Simulation summary

* rhombohedral CdHg3ZnS5 [R3m]: r2SCAN+D3(BJ) hole effective mass mh* harmonically averaged over directions 0.163 m0
* tetragonal Ag2SeI4 [I4/m]: EV93 (remark: doubtful) hole effective mass mh* harmonically averaged over directions 1.782 m0
* monoclinic K2Na2ZrSe4 [C2/m]: r2SCAN hole effective mass mh* harmonically averaged over directions 0.652 m0
* GaB5P6 [P31m]: PBEsol+D3 hole effective mass mh* harmonically averaged over directions 0.338 m0, ΔH_mix relative to GaP (P63mc) and BP (P63mc) 102.6 meV/atom
* monoclinic BaSrTeBr2 [P2/m]: r2SCAN+D3(BJ) hole effective mass mh* harmonically averaged over directions 0.877 m0, maximum zone-centre vibrational frequency of the computational cell 148.0 cm⁻¹, ΔH_mix relative to Sr2TeBr2 (R-3m) and Ba2TeBr2 (R-3m) 3.951 meV/atom
* trigonal CaBiAsO6 [P312]: PBEsol hole effective mass mh* harmonically averaged over directions 3.706 m0, arithmetic mean of the Voigt and Reuss shear moduli 49.42 GPa, aggregate Young's modulus Y (VRH) 127.7 GPa, elastic stiffness coefficient c11 230.9 GPa, elastic stiffness coefficient c12 115.0 GPa
* monoclinic K2CaZn2Te4 [C2/m]: r2SCAN (remark: doubtful) hole effective mass mh* harmonically averaged over directions 0.583 m0
* monoclinic Sc2O2IBr [C2/m]: HSE06+D3(BJ) (remark: doubtful) hole effective mass mh* harmonically averaged over directions 0.708 m0
* orthorhombic InSbS3 [Cmc21]: MS1 hole effective mass mh* harmonically averaged over directions 0.573 m0
* cubic Rb3SeO4F [P-43m]: PBEsol (remark: doubtful) hole effective mass mh* harmonically averaged over directions 3.409 m0
* InS3 [P1]: r2SCAN+D3(BJ) hole effective mass mh* harmonically averaged over directions 1.847 m0, maximum zone-centre vibrational frequency of the computational cell 463.2 cm⁻¹
* rhombohedral CaAl2SnO6 [R3]: r2SCAN (remark: doubtful) hole effective mass mh* harmonically averaged over directions 2.643 m0
* Sr2LuBiO6 [Fm-3m]: LDA (remark: doubtful) hole effective mass mh* harmonically averaged over directions 0.870 m0
* trigonal KNaAg2Te2 [P-3m1]: LDA (remark: doubtful: the gap is so narrow that the bands may be inverted) hole effective mass mh* harmonically averaged over directions 0.076 m0
* trigonal MgTlAsCl6 [P312]: LDA hole effective mass mh* harmonically averaged over directions 1.586 m0, arithmetic mean of the Voigt and Reuss shear moduli 7.78 GPa, aggregate Young's modulus Y (VRH) 21.01 GPa, elastic stiffness coefficient c11 47.79 GPa, elastic stiffness coefficient c12 28.80 GPa
* tetragonal Cs3AuCl2 [I4/mmm]: WC hole effective mass mh* harmonically averaged over directions 0.745 m0
* monoclinic BaCaMg4Sb2Bi2 [Cm]: r2SCAN+D3(BJ) hole effective mass mh* harmonically averaged over directions 0.234 m0
* monoclinic Li2YLuSeS3 [Pm]: PBEsol hole effective mass mh* harmonically averaged over directions 0.828 m0, arithmetic mean of the Voigt and Reuss shear moduli 32.22 GPa, aggregate Young's modulus Y (VRH) 79.92 GPa, Poisson's ratio (Voigt–Reuss–Hill average) 0.240, polycrystalline longitudinal elastic wave velocity vl 4.457 km s⁻¹
* cubic NaSrZnBi [F-43m]: LDA (remark: doubtful: the gap is so narrow that the bands may be inverted) hole effective mass mh* harmonically averaged over directions 0.236 m0
* orthorhombic MgCd4SeTe4 [Imm2]: PBEsol hole effective mass mh* harmonically averaged over directions 0.193 m0, arithmetic mean of the Voigt and Reuss shear moduli 13.94 GPa, aggregate Young's modulus Y (VRH) 37.64 GPa, Poisson's ratio (Voigt–Reuss–Hill average) 0.350, polycrystalline longitudinal elastic wave velocity vl 3.342 km s⁻¹
* trigonal LiIrSe2 [P-3m1]: TASK hole effective mass mh* harmonically averaged over directions 0.682 m0
* rhombohedral MgSc2GeO6 [R3]: PBEsol (remark: doubtful) hole effective mass mh* harmonically averaged over directions 2.393 m0
* monoclinic In2AlGaSbAs3 [Cm]: HSE06 hole effective mass mh* harmonically averaged over directions 0.106 m0, ΔH_mix relative to In2Al2SbAs3 (Cm) and In2Ga2SbAs3 (Cm) 8.780 meV/atom
* AlNbO4 [Cmmm]: SCAN+rVV10 hole effective mass mh* harmonically averaged over directions 1.617 m0
* monoclinic Hg2Mg3ZnS6 [Cm]: LDA hole effective mass mh* harmonically averaged over directions 0.319 m0
* tetragonal Li2MgZnAs2 [P-4m2]: PBEsol hole effective mass mh* harmonically averaged over directions 0.188 m0, arithmetic mean of the Voigt and Reuss shear moduli 39.75 GPa, aggregate Young's modulus Y (VRH) 95.63 GPa, elastic stiffness coefficient c11 108.7 GPa, elastic stiffness coefficient c12 22.52 GPa
* tetragonal Na2HfBrI5 [I4mm]: TASK (remark: doubtful) hole effective mass mh* harmonically averaged over directions 1.212 m0
* orthorhombic Ga5PAs3Sb [Imm2]: optB86b-vdW (remark: doubtful: the gap is so narrow that the bands may be inverted) hole effective mass mh* harmonically averaged over directions 0.056 m0
* orthorhombic BaO4Br2 [Ccce]: rVV10 hole effective mass mh* harmonically averaged over directions 1.936 m0, arithmetic mean of the Voigt and Reuss shear moduli 13.67 GPa, aggregate Young's modulus Y (VRH) 35.41 GPa, Poisson's ratio (Voigt–Reuss–Hill average) 0.296, polycrystalline longitudinal elastic wave velocity vl 3.235 km s⁻¹
* orthorhombic Cs2InAs [Amm2]: PBEsol (remark: doubtful: the gap is so narrow that the bands may be inverted) hole effective mass mh* harmonically averaged over directions 0.832 m0
* tetragonal MgZnHg2S4 [I-42m]: TASK hole effective mass mh* harmonically averaged over directions 0.443 m0
* Ba2TlVO6 [I4/m]: PBEsol (remark: doubtful) hole effective mass mh* harmonically averaged over directions 0.829 m0